First-principles data

Hf4InS8 (space group R-3m); r2SCAN+rVV10; indium 5s density of states at the Fermi energy per eV per indium atom 0.054; indium 5p density of states at the Fermi energy per eV per indium atom 0.052; hafnium 5d density of states at the Fermi energy per eV per hafnium atom 0.71; sulfur 3p density of states at the Fermi energy per eV per sulfur atom 0.093
Au2Rh2Y5 (space group Cmce); r2SCAN; yttrium 4d density of states at the Fermi energy per eV per yttrium atom 0.87; rhodium 4d density of states at the Fermi energy per eV per rhodium atom 0.24; gold 5d density of states at the Fermi energy per eV per gold atom 0.076
AgPtY2 (space group Fm-3m); r2SCAN; yttrium 4d density of states at the Fermi energy per eV per yttrium atom 0.70; platinum 5d density of states at the Fermi energy per eV per platinum atom 0.23; silver 4d density of states at the Fermi energy per eV per silver atom 0.067
In5Mg (space group P4/mmm); r2SCAN; indium 5s density of states at the Fermi energy per eV per indium atom 0.13; indium 5p density of states at the Fermi energy per eV per indium atom 0.31
La4Ni2Sn5 (space group C2/m); r2SCAN; lanthanum 5d density of states at the Fermi energy per eV per lanthanum atom 0.63; lanthanum 4f density of states at the Fermi energy per eV per lanthanum atom 0.069; nickel 3d density of states at the Fermi energy per eV per nickel atom 0.58; tin 5s density of states at the Fermi energy per eV per tin atom 0.028; tin 5p density of states at the Fermi energy per eV per tin atom 0.30
AgCuF8Tl2 (space group P-1); r2SCAN+U; thallium 6s density of states at the Fermi energy per eV per thallium atom 0.31; thallium 6p density of states at the Fermi energy per eV per thallium atom 0.027; silver 4d density of states at the Fermi energy per eV per silver atom 0.064; copper 3d density of states at the Fermi energy per eV per copper atom 0.062; fluorine 2p density of states at the Fermi energy per eV per fluorine atom 0.050
FeGeLaSi (space group P21/m); r2SCAN; lanthanum 5d density of states at the Fermi energy per eV per lanthanum atom 0.33; lanthanum 4f density of states at the Fermi energy per eV per lanthanum atom 0.067; iron 3d density of states at the Fermi energy per eV per iron atom 0.68; germanium 4s density of states at the Fermi energy per eV per germanium atom 0.022; germanium 4p density of states at the Fermi energy per eV per germanium atom 0.14; silicon 3p density of states at the Fermi energy per eV per silicon atom 0.17
AcNpO2P (space group Cmcm); r2SCAN; actinium 6d density of states at the Fermi energy per eV per actinium atom 0.001; actinium 5f density of states at the Fermi energy per eV per actinium atom 0.001; neptunium 6d density of states at the Fermi energy per eV per neptunium atom 0.014; neptunium 5f density of states at the Fermi energy per eV per neptunium atom 0.013; phosphorus 3p density of states at the Fermi energy per eV per phosphorus atom 0.004; oxygen 2p density of states at the Fermi energy per eV per oxygen atom 0.00
PdPtSnSr (space group R3m); r2SCAN; strontium 4d density of states at the Fermi energy per eV per strontium atom 0.28; palladium 4d density of states at the Fermi energy per eV per palladium atom 0.24; platinum 5d density of states at the Fermi energy per eV per platinum atom 0.29; tin 5s density of states at the Fermi energy per eV per tin atom 0.037; tin 5p density of states at the Fermi energy per eV per tin atom 0.65
BiMgO3 (space group Pnma); r2SCAN; bismuth 6s density of states at the Fermi energy per eV per bismuth atom 0.29; bismuth 6p density of states at the Fermi energy per eV per bismuth atom 0.032; oxygen 2p density of states at the Fermi energy per eV per oxygen atom 0.29
CaSr11 (space group P4/mmm); r2SCAN; strontium 4d density of states at the Fermi energy per eV per strontium atom 0.52; calcium 3d density of states at the Fermi energy per eV per calcium atom 0.33
B6Co2IrY2 (space group Cmmm); r2SCAN; yttrium 4d density of states at the Fermi energy per eV per yttrium atom 0.20; cobalt 3d density of states at the Fermi energy per eV per cobalt atom 0.82; iridium 5d density of states at the Fermi energy per eV per iridium atom 0.55; boron 2p density of states at the Fermi energy per eV per boron atom 0.21
Ba12O2Pd5 (space group C2/m); r2SCAN; barium 5d density of states at the Fermi energy per eV per barium atom 0.42; palladium 4d density of states at the Fermi energy per eV per palladium atom 0.042; oxygen 2p density of states at the Fermi energy per eV per oxygen atom 0.056
TiV2B4 (space group Immm); r2SCAN; titanium 3d density of states at the Fermi energy per eV per titanium atom 0.20; vanadium 3d density of states at the Fermi energy per eV per vanadium atom 0.42; boron 2p density of states at the Fermi energy per eV per boron atom 0.035
LaAg8In3 (space group P3m1); r2SCAN; lanthanum 5d density of states at the Fermi energy per eV per lanthanum atom 0.52; lanthanum 4f density of states at the Fermi energy per eV per lanthanum atom 0.078; silver 4d density of states at the Fermi energy per eV per silver atom 0.035; indium 5s density of states at the Fermi energy per eV per indium atom 0.097; indium 5p density of states at the Fermi energy per eV per indium atom 0.39
FeZnSb2 (space group P-3m1); r2SCAN; iron 3d density of states at the Fermi energy per eV per iron atom 1.09; zinc 3d density of states at the Fermi energy per eV per zinc atom 0.011; antimony 5s density of states at the Fermi energy per eV per antimony atom 0.048; antimony 5p density of states at the Fermi energy per eV per antimony atom 0.37